Computed values

We ran r²SCAN on tantalum diffusion by exchange with a vacancy in Mo3Si in Pm-3n (on Mo's site, paired with a vacancy of Mo) (remark: not checked against measurements) and found that its solute-vacancy binding energy (positive if they attract) is 0.14 eV. We ran r2SCAN+rVV10//rev-vdW-DF2 on the reaction AlH3(N(CH3)3)* → AlH3* + N(CH3)3* on Rh(111) precovered with 1.9 acac per nm² (1.57 nm² cell, acac: acetylacetonate) (remark: the same calculation in rev-vdW-DF2 missed its lab check on clean surfaces' barriers; the barrier may be too high, as the path starts above the reactants' lowest state; only an estimate, as no saddle converged; the slab's lower magnetic state isn't used) and found that its energy of the transition state relative to the gas-phase reactant is -1.89 eV. We ran r2SCAN-D4/SMD//B3LYP-D4 on HF2⁻ attack on a MoO2(OH)-OMoO2OH cluster representing MoO3 with Mo–O bond rupture in aqueous medium (2 further explicit waters, etchant at 1 mol/L, a path on which the metal first binds the new group) (remark: this method missed its lab check; the metal has fewer neighbors than in many solids, so may react far more easily than its film; the metal may hold too few waters; ωB97M-V's barriers on metals are below measured ones; forms with a further bridge, which can be much lower, were left out) and found that its Gibbs energy barrier at 25 °C (largest rise from the reactants or any minimum reached first) is 28.4 kJ/mol and its log10 of the Eyring rate per bond in s⁻¹ (25 °C, 1 mol/L of etchant) is 7.8. We ran r²SCAN on B on Ga's site next to interstitial F in wurtzite GaN in P63mc (charge -1, C3v symmetry, local vibrational mode: the 5th highest of 7, 2-fold degenerate) (remark: may lie within the host's longitudinal optical band) and found that its isotope shift of the harmonic wavenumber (¹⁰B in place of ¹¹B at the defect's B) is 16.0 cm-1. When gaseous GaClI (name: chloroiodogallium) is calculated with binary-encounter-Bethe (BEB) theory on Hartree-Fock orbitals with an ωB97M-V threshold (remark: this method missed its lab check), the peak total electron-impact ionization cross section is 11.2 Å². We ran rev-vdW-DF2//r2SCAN+rVV10 on the removal of one surface atom as SrCl2(g) on SrO-terminated tetragonal SrTiO3(001), initially clean, with 9.9 HCl nm⁻² adsorbed (1.21 nm² cell) (remark: not checked against measurements; a rebuilt layer, which a real surface needn't reach; an upper bound) and found that its removal energy (at the easiest site found, with any ligands taken from the surface) is 3.28 eV. We ran rev-vdW-DF2 on an ordered monolayer of the thiol C12H10S (R-SH → RS* + ½ H2, R = biphenyl-4-yl) on clean iridium (111) surface (remark: this kind of calculation missed its lab check) and found that its packing density with the lowest energy per molecule (out of 3.93, 4.49 and 5.24) is 3.93 molecules/nm². We ran ωB97M-V/SMD//B3LYP-D4 on F⁻-induced Mo–O bond scission in the MoO3 model cluster MoO2(OH)-OMoO2OH in water (1 further explicit water, etchant at 1 mol/L, a path on which the metal first binds the new group) (remark: this method missed its lab check; includes the metal's uptake of water; the metal may hold too few waters; with so few waters the separated reactants lie too high, so the etchant seems too reactive; forms with a further bridge, which can be much lower, were left out) and found that its Gibbs energy of the reactant complex relative to the separated reactants (25 °C) is -56.4 kJ/mol, its Gibbs energy of the first transition state relative to the separated reactants (Mo-F forms and H transfer, 25 °C) is -48.2 kJ/mol, its Gibbs energy of the intermediate relative to the separated reactants (with the bond whole and a new group other than water on the metal, 25 °C) is -80.4 kJ/mol, its Gibbs energy of the second transition state relative to the separated reactants (Mo-O breaks and 2 H transfers, 25 °C) is -40.4 kJ/mol and its Gibbs energy of the product complex relative to the separated reactants (25 °C) is -56.4 kJ/mol. When a free-standing 1.08 nm thick (0001) film of Os in P6_3/mmc (5 atomic layers, with 7.7 O atoms/nm² adsorbed in an ordered layer on the top face) is calculated with RPBE on rescaled r2SCAN geometries, the density of states at the Fermi level (per atom of the conductor) is 0.794 states/(eV atom). We ran r2SCAN+rVV10//rev-vdW-DF2 on the reaction MoBr4* + SiH3* → MoBr3* + SiH3Br* on Mo/Si-terminated tetragonal MoSi2(110) (remark: this method puts whole depositions too far uphill) and found that its reaction energy (each species adsorbed separately) is 0.67 eV. We ran HSE06 on r2SCAN geometries on As on Si's site at the threading edge (a-type) dislocation in SiC in P63mc (4H polytype, Burgers vector 1/3⟨11-20⟩, line along [0001], glide plane (1-100), lowest core structure found, one defect per 10.1 Å of line) (remark: the same calculation in r2SCAN missed its lab check in Si; may not be converged with the cell's size; a better reconstructed core would probably bind less) and found that its binding energy to the dislocation (positive if they attract, Fermi level at mid-gap, charge 0 at the core and +1 in the bulk) is 1.46 eV and its binding energy to the dislocation (positive if they attract, charge +1) is 1.06 eV. When polar Pca2₁ ZrO2 with cation-site fractions of 6.25% Mg and 12.5% Nb (stress-free, one quasi-random Zr26Nb4Mg2O64 cell, uniform polarization reversal with oxygen crossing the cation planes, through Pbcm) is calculated with PBEsol (remark: the same calculation in r2SCAN+rVV10 missed its lab check; real films switch at far lower fields), the intrinsic coercive field from the path's steepest slope (forward) is 14.2 MV/cm and the intrinsic coercive field from the path's steepest slope (backward) is 15.7 MV/cm.